Computed values

[r2SCAN] Ca₉Te₂SeC₉ [No. 189] (remark: doubtful): mean electron effective mass = 1.19 electron masses
[r2SCAN] NaSbV₄O₁₂ [No. 2]: mean electron effective mass = 3.52 electron masses